product-side complex on the gas-phase ligand-exchange pathway from WBr₅ + Al(CH₃)₂Cl to WBr₄Cl + Al(CH₃)₂Br, doublet / ωB97X-D3(BJ) / W–Br separation for the bond that undergoes scission in the reaction: 2.64 angstrom / W-Br Mayer bond order (bond broken by the reaction): 0.60 / Al–Cl separation for the bond that undergoes scission in the reaction: 3.91 angstrom / Al-Cl Mayer bond order (bond broken by the reaction): 0.00 / tungsten–chlorine distance for the bond that the reaction forms: 2.26 angstrom / W-Cl Mayer bond order (bond formed by the reaction): 1.24
bare wurtzite ZnO(10-10), surface Zn atom (bonded to 3 O, and to Si of the adsorbate; 0.3 Å above the adsorbate-free surface's top heavy atom) beside the adsorbed product of the step Si2Cl6 → SiCl3* + SiCl3* (SiCl3 = trichlorosilyl), coverage 0.75 per nm² / r²SCAN+rVV10 (remark: the product may have lower forms) / smallest bond length d(Zn–O): 1.98 angstrom / distance from Zn to its farthest bonded O neighbor: 2.17 angstrom / r(Zn_surf–Si_ads): 2.39 angstrom
AlN [P6<sub>3</sub>mc], decohesion between adjacent (11-22) planes, wurtzite, interlocking corrugated cut (0.31 Å interlock), Al termination facing N termination / r2SCAN meta-GGA (remark: may depend on the slab's thickness; this cut was chosen for its relaxed work, and a flat one may break fewer bonds) / max. atomic magnetic moment (rigid cleavage, fully separated): 0.60 μB
O vacancy with added H near the interface of amorphous Al<sub>2</sub>O<sub>3</sub> on ZnO(11-20), at a depth of 0.5 Å in the ZnO from interface 1 / r2SCAN meta-GGA (remark: one site in one model; the passivant doesn't stay bonded at the defect; its depth differs with its charge; this method missed its lab check) / O–H separation at charge state +3: 1.011 angstrom / ω<sub>e</sub> of the O-H stretch, charge state +3: 2820 1/cm / anharmonic O–H stretch-mode frequency at charge state +3: 2308 1/cm / O-D stretch frequency in the harmonic approximation, charge state +3: 2053 1/cm / anharmonic O-deuterium stretching vibrational frequency in the +3 charge state: 1795 1/cm
amorphous In-Ga-Zn oxide (In:Ga:Zn = 1:4:1), Ga atom (bonded to 5 O; 2.88 Å from the defect) at interstitial H (charge -1; as a hydroxyl; nearest metals Ga at 2.5 Å, Ga at 2.5 Å, Ga at 2.7 Å, Ga at 2.9 Å and Zn at 2.9 Å) / r2SCAN meta-GGA (remark: such values missed their lab check; a learned potential made the glass; metals trap two of the electrons, and in HSE06 such forms are almost never as stable as charge +1; includes a lasting rearrangement of the glass) / ⁷¹Ga quadrupole coupling C_Q (eQV_zz/h): 14.9 MHz / electric field gradient asymmetry parameter: 0.88
cyclo[C(CH<sub>2</sub>)CCCHCH(O)](ads) + O(ads) → cyclo[C(CH)CCCHCH(O)](ads) + OH(ads) on Ir(100) / harmonic transition-state theory on RPBE//rev-vdW-DF2 / log10 k<sub>fwd</sub> (s⁻¹ per site, unit coverages) at 200 °C: -0.9 / log10 k<sub>fwd</sub> (s⁻¹ per site, unit coverages) at 300 °C: 1.5 / log10 k<sub>fwd</sub> (s⁻¹ per site, unit coverages) at 400 °C: 3.1 / log10 of the reverse rate constant in s⁻¹ at 300 °C, per site at unit coverages: 4.4
elementary step Si<sub>3</sub>H<sub>8</sub>* → SiH<sub>3</sub>SiH<sub>2</sub>* + SiH<sub>3</sub>* over the Si termination of CoSi<sub>2</sub>(111) in the presence of preadsorbed cobalt (5.4 atoms/nm²), supercell area of 1.12 nm² / harmonic transition-state theory on rev-vdW-DF2 (remark: this method missed its lab check on clean surfaces' barriers; a pose with a barely broken bond is lower; an adsorbed state may be short-lived; it may split as it lands; the program warned about an electronic state; the path may rise further; only an estimate, as no saddle converged) / log10(k<sub>f</sub>/s⁻¹) at 200 °C: 9.3 / log10(k<sub>f</sub>/s⁻¹) at 300 °C: 9.9 / log10(k<sub>f</sub>/s⁻¹) at 400 °C: 10.4
4H-SiC [P63mc], Au on Si's site, 4H polytype, charge +1, spin 1, on the hexagonal site of Si, about Cs symmetry / PBEsol on HSE06 geometries (remark: the ground state is unsure) / spin population summed over all Au atoms: 0.37 electrons / spin population summed over all C atoms: 1.40 electrons / spin population summed over all Si atoms: 0.23 electrons
YAG (Al<sub>5</sub>Y<sub>3</sub>O<sub>12</sub>) [Ia-3d], potassium dopant on an yttrium site, at the chemical-potential limit giving the lowest formation energy, Δμ(K) = -2.39 eV, Δμ(Y) = -8.37 eV (elemental references) / r²SCAN with HSE06 band edges + a polaron self-interaction correction (remark: not checked against measurements) / formation energy E<sub>f</sub> of the defect with charge -1 for a Fermi level at the top of the valence band: 5.63 eV
hydrolysis of B-N in B(NH<sub>2</sub>)<sub>2</sub>-NHB(NH<sub>2</sub>)<sub>2</sub> (boron nitride cluster model) by H2O, H<sub>3</sub>PO<sub>4</sub>-assisted, in aqueous solution, 3 additional explicit water molecules, 1 M etchant, associative mechanism / ωB97M-V/SMD//B3LYP-D4 (remark: this method missed its lab check; probably overstates the barrier, as another protonated group would leave first) / Gibbs free energy barrier at 25 °C (largest rise from the reactants or any preceding minimum): 65.7 kJ mol⁻¹ / base-10 logarithm of the per-bond Eyring rate in s⁻¹ at 25 °C and an etchant concentration of 1 mol L⁻¹: 1.3
CH<sub>3</sub>CHNCH<sub>3</sub>* → CH<sub>3</sub>CNCH<sub>3</sub>* + H* step on a θ-CuAl<sub>2</sub>(101) slab with mixed Al/Cu termination / harmonic transition-state theory on rev-vdW-DF2 (remark: this method missed its lab check on barriers) / log10(k<sub>f</sub>/s⁻¹) at 200 °C: 5.9 / log10(k<sub>f</sub>/s⁻¹) at 300 °C: 7.3 / log10(k<sub>f</sub>/s⁻¹) at 400 °C: 8.3 / log10 of the reverse rate constant in s⁻¹ at 300 °C, per site at unit coverages: 6.8 / log10 of the reaction probability per gas-surface collision at 300 °C: -0.2
shorted MIM capacitor with a wurtzite GaN(0001) layer and SrMoO<sub>3</sub>(001) electrodes (MoO<sub>2</sub> termination), 8 cation layers thick, cubic perovskite SrMoO<sub>3</sub> strained to match the film, single domain with abrupt interfaces / r²SCAN+rVV10 (remark: the same calculation in HSE06 missed its lab check; a band edge is near the Fermi level in r2SCAN+rVV10, so carriers may spill into the film; in GaN, electron barriers came out too high and hole barriers too low) / electron SBH at the interface on the tail side of the polarization vector: 1.48 eV / conduction-band offset from the electrode Fermi level (P toward the interface): 0.28 eV / p-type Schottky barrier with polarisation pointing away from the interface: 0.85 eV / φ<sub>Bp</sub> at the interface where P points from the film into the electrode: 2.06 eV
the reaction chd* → cyclo[CH2CHCHCHCHCH]* + H* on Ru(0001) precovered with 1.9 (MeCp) per nm², 1.59 nm² cell, chd: 1,3-cyclohexadiene / harmonic transition-state theory on r²SCAN+rVV10//rev-vdW-DF2 (remark: the same calculation in rev-vdW-DF2 missed its lab check on clean surfaces' barriers; any barrier to entering the layer is left out; may be too fast, as any rise to the separated fragments isn't counted) / log10 γ (reaction probability per gas-phase collision with the surface, no blocking by the layer, 300 °C): 0.0
m-HfO<sub>2</sub>, pair made of a barium dopant on a hafnium site and the fluorine interstitial, charge state 0, total spin 1/2, approximate point group C1 / r²SCAN on HSE06 geometries (remark: a lower, rearranged state exists) / spin population summed over all Ba atoms: 0.04 electrons / spin population summed over all F atoms: 0.00 electrons / spin population summed over all Hf atoms: -0.03 electrons / spin population summed over all O atoms: 0.99 electrons
ZrN(100) from a bare start, with 1.2 N per nm² substituted, each by 2 O, 0.84 nm² supercell / RPBE//r²SCAN+rVV10 / work function: 2.67 eV / shift in work function (ΔΦ) caused by the surface modification: 0.54 eV
tetragonal polymorph of Hf<sub>0.5</sub>Zr<sub>0.5</sub>O<sub>2</sub> (P42/nmc) with 6.25% of its cation sites taken by Ca and 12.5% by Ta, relaxed lattice parameters and positions (zero stress), one Hf<sub>13</sub>Zr<sub>13</sub>Ta<sub>4</sub>Ca<sub>2</sub>O<sub>64</sub> SQS, no configurational averaging / r²SCAN+rVV10 (remark: not checked against measurements; the tetragonal cell is distorted, and is tetragonal only on average) / bulk modulus (Voigt–Reuss–Hill average): 136 GPa / polycrystalline shear modulus in the Hill approximation: 51 GPa
N replacing O near the interface of an amorphous Al<sub>2</sub>O<sub>3</sub> layer on amorphous InGaZnO<sub>4</sub>, mixed Al/Ga/In coordination (1/1/1), 0.6 Å inside a-InGaZnO<sub>4</sub> from interface 2 / TASK (remark: one site in one model; a metastable level in HSE06; includes a wider rearrangement of the stack; not converged with the cell's size; an unsure charge correction; the same calculation in HSE06 missed its lab check) / thermodynamic transition level ε(+3/+2) relative to the valence band maximum of amorphous InGaZnO<sub>4</sub>: 1.10 eV
Ru diffusion along the coincident-site Cu(111)/TaN(0001) heterointerface (N-terminated, WC-type TaN), 4:3 supercell match, relative rotation 30°, with the strain (-0.6% and -0.6%) applied to TaN / RPBE (remark: the same calculation in r2SCAN missed its lab check; an idealized interface) / activation enthalpy of diffusion in the [-101] direction, including any defect formation enthalpy: 1.26 eV / activation enthalpy of diffusion in the [1-21] direction, including any defect formation enthalpy: 1.26 eV / change in diffusion activation energy from bulk to boundary (direction of lowest activation energy): -0.94 eV / minimum Q<sub>gb</sub> plus segregation energy, relative to lattice diffusion: -1.20 eV
SiH<sub>3</sub>CH<sub>3</sub> on Ni/Si-terminated NiSi(111) with 1.7 preadsorbed CH<sub>2</sub>CHCH<sub>2</sub> per nm², supercell area of 1.16 nm² / rev-vdW-DF2 / net Bader charge of the adsorbate: -0.02 e / work-function difference between the surface with and without the adsorbate: -0.20 eV / top harmonic vibrational frequency of the adsorbed species: 3019 1/cm
Fe atom inserted into amorphous Si<sub>3</sub>N<sub>4</sub>, defect charge 0, ensemble average over cells / DD-PBE0 on r²SCAN geometries (remark: not checked against measurements; a learned potential made the glass; charge or spin leaves the guest in some cells; the guest binds to a flaw of the glass in some cells; an electronic state is unsure; a lower path may be missing) / migration barrier over 10 Å from the lowest-energy site: 3.04 eV
InGaZnO<sub>4</sub> in the amorphous state, In atom (bonded to 5 O; to 6 O without the defect; 2.55 Å from the defect) at an O vacancy with one H 2.4 Å away (charge -1; as H on metal; the missing O was bonded to 3 In and 1 Ga; the metals nearest to the vacant site are Ga at 1.4 Å, In at 1.9 Å, In at 2.1 Å, In at 2.5 Å and Ga at 3.4 Å) / LAK on r²SCAN geometries (remark: such values missed their lab check, which had only other elements; a learned potential made the glass; it may ionize in a larger cell; metals trap two of the electrons, and in HSE06 such forms are almost never as stable as charge +1; the sign means little, as η is near 1) / ¹¹⁵In quadrupolar coupling constant C_Q: 157 MHz
Ge-substituted InAlP<sub>2</sub> (P-4m2, 12.5% of the In sublattice, dopant concentration 1.4×10²¹ cm⁻³), chemically ordered alloy, periodic neutral impurities, r2SCAN lattice of the undoped host / r2SCAN meta-GGA (remark: not checked against measurements) / average linear lattice expansion if the cell were free to relax: -0.270 % / (c − c₀)/c₀ expected on cell optimisation: -0.040 % / relative linear expansion perpendicular to c expected on cell optimization: -0.385 % / fractional lattice constant change divided by dopant number density: -1.98 Å3 / calculated bandgap variation arising from impurity-induced lattice strain alone: -0.026 eV
bare GaN(10-10) surface, C atom (in C6H16NSi; bonded to H, 2 C and N; one of 2 alike) of reacted SiH3(NiPr2) (split into C6H16NSi (on Ga and N) and H (on Ga)), adsorbed at an areal density of 1.01/nm² / r²SCAN+rVV10 (remark: other products may be lower) / d(C–H): 1.09 angstrom / smallest bond length d(C–C): 1.52 angstrom / longest C–C bond length: 1.54 angstrom / d(C–N): 1.52 angstrom / height above the topmost non-hydrogen atom of the adsorbate-free surface: 3.1 angstrom
the reaction MoF6(g) + 7 Si2Cl6(g) → MoSi2(s) + 21/2 SiCl4(g) + 3/2 SiF4(g) / ωB97M(2) with measured sublimation enthalpies and rev-vdW-DF2's formation energy of the solid (remark: the same calculation in ωB97M-V missed its lab check) / enthalpy of reaction at 298 K: -10.95 eV
HfO<sub>2</sub> in the tetragonal P42/nmc structure with Ca replacing 6.25% of the cations, charge-balanced by vacancies on 3.12% of the O sites, epitaxially strained to the (111) plane of the polar phase at -2% biaxial strain, in its own lowest-energy orientation, single Hf<sub>30</sub>Ca<sub>2</sub>O<sub>62</sub> SQS / DFT-LDA (remark: the same calculation in r2SCAN+rVV10 missed its lab check; the tetragonal cell is distorted, and is tetragonal only on average) / energy relative to the polar o-phase (Pca2_1) film: -42.8 meV per formula unit
amorphous In-Zn-O with In:Zn = 5:1, In atom (bonded to 6 O; to 5 O without the defect; 2.62 Å from the defect) at interstitial H (charge +1; as a hydroxyl; nearest metals In at 2.6 Å, In at 2.7 Å, In at 2.7 Å, In at 2.8 Å and In at 2.8 Å) / LAK on r²SCAN geometries (remark: such values missed their lab check, which had only other elements; a learned potential made the glass) / ¹¹⁵In quadrupolar coupling constant C_Q: -193 MHz
subsurface N interstitial in Mo(100), N coverage 10.1 atoms/nm² (8 per cell), most weakly bound atom at its most stable subsurface site within 2.15 Å of the surface, the rest staying adsorbed / RPBE on rescaled rev-vdW-DF2 geometries (remark: the same calculation in rev-vdW-DF2 missed its lab check on pure metals) / energy relative to adsorbed N: 1.26 eV
inward diffusion of B at the stepped Rh(211) surface, 1.4 B atoms/nm², from its most stable site up to 2.15 Å deep to that 2.15 to 4.3 Å deep / rev-vdW-DF2 + harmonic transition-state theory (remark: not checked against measurements) / log₁₀ rate constant (s⁻¹) at 200 °C: -10.9 / log₁₀ rate constant (s⁻¹) at 300 °C: -6.7 / log₁₀ rate constant (s⁻¹) at 400 °C: -3.8
amorphous Al<sub>2</sub>O<sub>3</sub>/monolayer WSe<sub>2</sub> stack, Al atom (bonded to 4 O at 1.68 to 1.84 Å; 1.7 Å from the defect's centre; 2.4 Å into the amorphous Al2O3 from the interface) at an O dangling bond (backed by two Al) (charge -1; 1.5 Å into the amorphous Al2O3 from the interface) in a stack / PBEsol ΔSCF on HSE06+D3(BJ) geometries (remark: atoms' shifts narrowly missed their lab check; one small model of the interface; the frozen core made Al's shifts 12% off in test molecules) / Al 2p CLS vs. the same atom with the defect absent: -1.33 eV / ΔE<sub>B</sub>^initial(Al 2p) vs. the same atom without the defect: -1.31 eV / final-state term of ΔE<sub>B</sub>(Al 2p) relative to the same atom in the defect-free model: -0.02 eV
Ga<sub>2</sub>O<sub>3</sub> in the amorphous state, O atom (bonded to 3 Ga; 3.90 Å from the defect) at interstitial H (charge -1; as H on metal; nearest metals Ga at 1.5 Å, Ga at 2.5 Å, Ga at 2.8 Å, Ga at 3.0 Å and Ga at 3.2 Å) / r2SCAN meta-GGA (remark: such values missed their lab check; a learned potential made the glass; usually not the lowest form at this charge; includes a lasting rearrangement of the glass) / ¹⁷O quadrupolar coupling constant C_Q: 5.47 MHz / electric field gradient asymmetry parameter: 0.48
isolated slab with 6 metal-atom layers built from bulk ferroelectric Pca21 ZrO<sub>2</sub> in the (100) orientation, polar along c, bare 1×2 cell, Ce-doped (1 Ce for Zr per 51 Å² cell), dopants at the outermost cation layer / one-shot HSE06 on r²SCAN+rVV10 orbitals and geometries (remark: not checked against measurements) / Ce solution energy with fluorite CeO<sub>2</sub> as the Ce source and monoclinic ZrO<sub>2</sub> as the sink: -0.319 eV per Ce
a-InGaZnO (In:Ga:Zn = 3:2:1), O atom (neighbours Ga at 1.86 Å (which has 4 O), Ga at 1.98 Å (5 O), In at 2.18 Å (6 O), In at 2.26 Å (5 O); 3.97 Å from the defect) at an O vacancy (charge 0; the missing O was bonded to 2 In and 1 Ga; nearest metals In at 1.7 Å, In at 1.9 Å, Ga at 2.6 Å, Ga at 3.1 Å and Ga at 3.4 Å) / LAK ΔSCF on r²SCAN geometries (remark: not checked against measurements; a learned potential made the glass) / XPS chemical shift ΔE<sub>b</sub> of the O 1s level relative to its mean in the defect-free film: 0.04 eV